According to r2SCAN+rVV10 shifted to the HSE06 gap, Ba4BiAsO [I4mm, no. 107] has a theoretical absorption onset relative to the band gap of 0.03 eV, a photon energy at which the direct absorption coefficient reaches 10 μm⁻¹ of 2.13 eV, an α_direct at λ = 589 nm of 9.0 per μm and a photovoltaic efficiency limit of a 0.5 μm film from direct optical transitions of 31.7 %.
According to DFT-r2SCAN, Ti3VW [P-1] has a Ti 3d PDOS at E_F (states/eV/Ti atom) of 0.95, a V 3d PDOS at E_F (states/eV/V atom) of 0.85 and a W 5d PDOS at E_F (states/eV/W atom) of 0.46.
According to r2SCAN+U, Cs2NaVF6 [C2/m, no. 12] has a VB1–VB2 splitting in the spin channel of the VBM of 0.00 eV.
According to DFT-r2SCAN, Ni3Pd3Ge2Si [P-62m] has a Ge 4p electron count per atom (filled states) of 2.9, an E_F-referenced center of mass of the occupied Ge 4p partial DOS of -4.22 eV, a Si 3p electron count per atom (filled states) of 3.0 and an E_F-referenced center of mass of the occupied Si 3p partial DOS of -4.61 eV.